DFT results

According to DFT-PBEsol, Sc4AlSeS2 [No. 10] (remark: without LO-TO splitting) has a highest optical phonon frequency at Γ of 359 cm-1. At the DFT-r2SCAN level, intermetallic Sr4CuAg3Zn2 [No. 8] (-1% equibiaxial strain in (001)) (remark: doubtful) shows a density of states within about 0.2 eV of the Fermi energy of 0.458 states/eV per atom. According to r2SCAN+D3(BJ), PbZn5Se4Te2 [P3m1] (on the lattice of PbCd5Se4Te2) (remark: doubtful: a control may not isolate what it is meant to, or may not be quite as described) has a calculated energy gap of 0.00 eV. At the DFT-r2SCAN level, intermetallic MnRh3Ga2 [No. 164] (up-up-down-down spin configuration) shows a net magnetization of 0.00 Bohr magnetons per atom. At the rVV10 level, ZrSSe [No. 31] shows a hole effective mass m_h* harmonically averaged over directions of 0.425 m_e, a Hill shear modulus of 18.41 GPa, an isotropic Young's modulus in the Voigt–Reuss–Hill (VRH) scheme of 47.06 GPa and a Poisson's ratio (Hill) of 0.278. At the revTPSS level, CoSi2 (cobalt silicide) [No. 191] (remark: doubtful: it includes the strain energy of another functional's geometry) shows a total-energy difference E − E_I4/mcm of 686.0 meV per atom. According to DFT-PBEsol, intermetallic Ir2CoAl3 [No. 123] has a density of states within about 0.2 eV of the Fermi energy of 0.263 states/eV per atom, a spin polarisation in the vicinity of the Fermi level of 4.69 %, a Hill shear modulus of 130.6 GPa, an isotropic Young's modulus in the Voigt–Reuss–Hill (VRH) scheme of 329.2 GPa, a C11 of 382.2 GPa and a C12 of 149.8 GPa. According to PET-OMat-S (machine-learned potential), intermetallic HfPt2Ni [No. 139] has a C44 of 104.9 GPa, a Poisson's ratio (Hill) of 0.319, a polycrystalline longitudinal elastic wave velocity v_l of 4.384 km/s, an aggregate shear-wave velocity V_S of 2.260 km/s and a Debye temperature from elastic constants of 302.8 K. At the PET-OMat-S (machine-learned potential) level, intermetallic Au6Sn5 [No. 15] (+0.75% equibiaxial strain in (001)) shows a strain energy of 0.435 meV per atom and an average of the two in-plane principal stresses (tension taken as positive) of 0.390 GPa. At the DFT-HSE06 level, Li2CdSiSe3Te [Cm] (at 0.5 GPa) shows a calculated minimum direct energy gap of 2.541 eV. According to PET-OMat-S (machine-learned potential), Ga2Al5P7 (gallium aluminum phosphide) [No. 160] has an E_f of -0.57 eV/atom. According to mBEEF, VMo2TaSe8 [P3m1] (+1.5% uniaxial strain along [11-20]) has a calculated energy gap of 0.00 eV. At the DFT-PBEsol level, cubic YOH [No. 216] shows an effective mass of electrons of 0.61 m_e. At the PET-OMAD-S (machine-learned potential) level, PdSi (palladium silicide) [No. 12] (at the lattice parameters of NiSi) shows a Hill shear modulus of 74.01 GPa, an isotropic Young's modulus in the Voigt–Reuss–Hill (VRH) scheme of 210.1 GPa, a Poisson's ratio (Hill) of 0.420, a polycrystalline longitudinal elastic wave velocity v_l of 7.520 km/s, an aggregate shear-wave velocity V_S of 2.799 km/s and a Debye temperature from elastic constants of 415.2 K. At the DFT-PBEsol level, Pb3Cd2Se2Te3 [No. 160] shows an average volume per atom of 28.7 Å³/atom. At the PBEsol+DMFT level, W2FeB2 [P4/mbm] (+1.5% uniaxial strain along [001]) shows a largest paramagnetic-state d-shell local moment at long times of 1.341 μB and a largest instantaneous d-shell magnetic moment of 2.053 μB. According to DFT-PBEsol, Na3SbS4 [No. 217] has an E_f of -0.78 eV/atom. At the optPBE-vdW level, PbAs [C2/m] shows a density of states within about 0.4 eV of the Fermi energy of 0.262 states/eV per atom. According to DFT-HSE06, intermetallic PdCuSn4 [No. 123] (uniaxial strain ∥ [001]: +1.5%) has a calculated energy gap of 0.00 eV. At the DFT-PBEsol level, Y4BiSb3 (yttrium bismuth antimonide) [No. 65] (under 4 GPa pressure) shows an average volume per atom of 27.5 Å³/atom. According to RPA@r2SCAN, HfSi5N8 [No. 82] (remark: doubtful: it includes the strain energy of another functional's geometry) has an E_f of -1.06 eV/atom. At the PET-OMat-S (machine-learned potential) level, intermetallic PdNi2AgIn2 [No. 65] shows a compression modulus of 96 GPa. According to HSE06+D3(BJ), S [P21/c] (at 2 GPa) has a calculated minimum direct energy gap of 3.234 eV. According to rev-vdW-DF2, Mg3Sn2ZnO6 (magnesium tin zinc oxide) [No. 99] (under 1.5 GPa pressure) has an average volume per atom of 15.2 Å³/atom.